| Crystal | Case | Method | Remark | Result |
|---|---|---|---|---|
| gaseous NHEt | name: ethylaminyl radical | PBE0-D3(BJ)//ωB97X-D3(BJ) | not checked against measurements | vertical ionization potential 10.12 eV; adiabatic ionisation energy to the rearranged cation 5.39 eV; VEA 0.24 eV; vertical detachment energy (VDE) of the anion 0.45 eV |
| gaseous MoO(acac)2 | name: bis(acetylacetonato)oxomolybdenum | B2GP-PLYP-D3(BJ)//ωB97X-D3(BJ) | not checked against measurements | vertical ionization potential 5.75 eV; adiabatic ionization energy 5.40 eV; VEA -0.01 eV |